Calculated properties

With DFT-PBEsol, we obtain for VNbO₄ [Cmmm] a density of states within about 0.4 eV of the Fermi level of 0.530 states/eV per atom, a spin polarisation near the Fermi level of 78.49 % and a largest spin moment on one atom of 1.488 μB.
With DFT-PBEsol, we obtain for a neutral vacant In site (Va_In) in InBPAs [P3m1] (36-atom supercell) a density of states within about 0.4 eV of the Fermi level of 0.150 states/eV per atom.
Calculations on Na substituting for Ca (Na_Ca) in CaPd₅ [P6/mmm] (1-in-6 doping, with +1.6% equibiaxial strain parallel to (0001)) with DFT-r2SCAN yield a density of states within about 0.4 eV of the Fermi level of 0.787 states/eV per atom.
With DFT-r2SCAN, we obtain for Br substituting for O (Br_O) (next to 2 Ta and 1 W) in TaWO₄ [Cmmm] (with 3.12% bromine) a density of states within about 0.4 eV of the Fermi level of 0.406 states/eV per atom.
With DFT (LDA), we obtain for a neutral Nb vacancy in NbWO4 [P-6m2] (24-atom cell) (remark: doubtful) a density of states within about 0.4 eV of the Fermi level of 0.174 states/eV per atom.
Calculations on Ag substituting for Pb (Ag_Pb) in A15 Nb₃Pb (substitution level 1/8) with DFT-PBE (remark: doubtful) yield a density of states within about 0.4 eV of the Fermi level of 1.145 states/eV per atom.
With DFT-PBE, we obtain for Co₃Ir [Pm3̄m] a density of states within about 0.4 eV of the Fermi level of 1.439 states/eV per atom, a spin polarisation near the Fermi level of -29.42 %, a largest spin moment on one atom of 1.600 μB, a Drude plasma energy (mean over directions) of 6.593 eV, a resistivity times mean free path, ρλ (mean over directions) of 4.831 10⁻¹⁶ Ω m² and an energy of mixing from Ir and Co in the Fm-3m structure of 34.22 meV/atom.
Calculations on ordered Ta₀.₂₅Nb₀.₇₅N [P6̄m2] with PW91 yield a density of states within about 0.4 eV of the Fermi level of 0.200 states/eV per atom.
Calculations on Co substituting for Si (Co_Si) (next to 2 C) in CSi₃ [P4̄m2] (substitution level 1/24) with BLYP yield a density of states within about 0.4 eV of the Fermi level of 0.235 states/eV per atom.
With DFT-PBE, we obtain for Ge substituting for Al (Ge_Al) (11-fold site) in Pt₂Al₃ [P3̄m1] (substitution level 1/18) a density of states within about 0.4 eV of the Fermi level of 0.190 states/eV per atom.
With DFT-PBE, we obtain for Cd substituting for Ga (Cd_Ga) in B2 NiGa [Pm3̄m] (substitution level 1/16) a density of states within about 0.4 eV of the Fermi level of 0.477 states/eV per atom.
With r²SCAN+D3(BJ), we obtain for HfSSe [P6̄m2] (remark: doubtful: the average over energy may be far from the value at the Fermi level itself, and can even change the other way) a density of states within about 0.4 eV of the Fermi level of 0.117 states/eV per atom.
With rSCAN, we obtain for TiHfZrNbO8 [Pmmm] (remark: doubtful) a density of states within about 0.4 eV of the Fermi level of 0.244 states/eV per atom and a spin polarisation near the Fermi level of 39.62 %.
Calculations on As substituting for P (As_P) (next to 3 Fe and 6 Ni) in FeNiP [P6̄2m] (with 16.7% arsenic) with revTPSS yield a density of states within about 0.4 eV of the Fermi level of 0.600 states/eV per atom, a spin polarisation near the Fermi level of -44.02 %, a net spin moment of the cell of 7.958 μB and a largest spin moment on one atom of 1.457 μB.
Calculations on fcc Ir [Fm-3m] with DFT-r2SCAN yield a density of states within about 0.4 eV of the Fermi level of 0.892 states/eV per atom.
Calculations on Y substituting for Hf (6-fold site) in Hf2S2SeTe [P3m1] (1 in 8) with rVV10 yield a density of states within about 0.4 eV of the Fermi level of 0.227 states/eV per atom.